Simulation summary

A N–vacancy defect pair (N_Se–v_Se) in ZnSe (zinc selenide) (charge state +1) was studied in DFT (r2SCAN) (remark: such values missed their lab check, which had only other elements), where its Zn 2p binding energy shift relative to defect-free bulk in the initial-state approximation (single atom 1.6 Å from the defect centre) equals 0.34 eV, its initial-state contribution to the Zn 2p XPS binding-energy shift from the pristine crystal, averaged over 2 atoms 2.8 Å from the defect centre equals -0.15 eV, its Se 3d binding energy shift relative to defect-free bulk in the initial-state approximation (single atom 3.3 Å from the defect centre) equals 0.35 eV, its initial-state contribution to the Zn 2p XPS binding-energy shift from the pristine crystal, averaged over 2 atoms 3.7 Å from the defect centre equals 0.83 eV, its Zn 2p binding energy shift relative to defect-free bulk in the initial-state approximation (single atom 3.9 Å from the defect centre) equals -0.19 eV and its initial-state contribution to the Se 3d XPS binding-energy shift from the pristine crystal, averaged over 2 atoms 4.4 Å from the defect centre equals 0.15 eV.